First-principles data

Q: What does r²SCAN give for Al5Cu2Ca (No. 71)?
A: The ε2^inter(3 eV) is 21 and the ε2^inter(5 eV) is 4.1.

Q: What does r²SCAN give for Ba3Sr2Cu (C2/m)?
A: The magnitude of e²qQ/h at the Cu site is 4.68 MHz and the maximum copper nuclear quadrupole resonance (NQR) frequency is 2.57 MHz.

Q: What does r2SCAN shifted to the HSE06 gap give for AgB3O5 (No. 33)?
A: The long-wavelength refractive index is 1.70, the ε_inf is 2.88, the n(589 nm) is 1.72, the optical birefringence (λ → ∞) is 0.048, the optical birefringence at 589 nm is 0.050 and the Abbe's number is 60.

Q: What does r²SCAN give for Hf2RhPt5 (Pbam)?
A: The Hf 5d electron count per atom (filled states) is 2.9, the occupied Hf 5d band center relative to the Fermi level is -3.77 eV, the Rh 4d electron count per atom (filled states) is 8.3, the occupied Rh 4d band center relative to the Fermi level is -2.57 eV, the Pt 5d electron count per atom (filled states) is 8.9 and the occupied Pt 5d band center relative to the Fermi level is -3.74 eV.

Task: estimate the r²SCAN result for Pd3Sr4Si (No. 25).
Answer: worst-axis resistivity scaling figure of merit ρ0 × λ 90.9 ×10⁻¹⁶ Ω m²

Q: What does r²SCAN give for GaPt2ScCa (No. 119) (remark: metallic, and in good metals electrons carry most of the heat)?
A: The B/G is 3.96, the longitudinal wave speed cL is 3.94 km/s, the shear-wave speed cs is 1.71 km/s, the Debye sound velocity vD is 1.94 km/s, the Debye temperature is 211 K and the κ_min is 0.55 W/(m·K).

Q: What does r2SCAN+U give for Pu2RbBr5 (No. 140)?
A: The atomic volume is 32 Å3/atom.

Q: What does HSE give for C14H13CuN5O2 (No. 2)?
A: The max abs(m) in Cu atomic spheres is 0.68 Bohr magnetons.

Q: What does r²SCAN give for ScZrAs2 (R-3m)?
A: The average QTAIM atomic volume of Sc is 11.0 Å³, the average QTAIM atomic volume of Zr is 14.4 Å³ and the average QTAIM atomic volume of As is 27.9 Å³.

Task: estimate the r2SCAN+U+rVV10 result for Mn3NaK4Br12 (No. 229).
Answer: magnetic moment per atom 0.7 μ_B/atom

Q: What does r²SCAN give for Zr2SiAs3 (P-4m2)?
A: The average QTAIM atomic volume of Zr is 13.6 Å³, the average QTAIM atomic volume of Si is 17.2 Å³ and the average QTAIM atomic volume of As is 22.3 Å³.

Task: estimate the r²SCAN result for La2Rh3Ga2 (Cmcm).
Answer: gallium electric field gradient (Vzz) 3.70 ×10²¹ V/m², Ga quadrupolar asymmetry parameter ηQ 0.87, magnitude of e²qQ/h at the Ga site 15.3 MHz and maximum gallium nuclear quadrupole resonance (NQR) frequency 8.56 MHz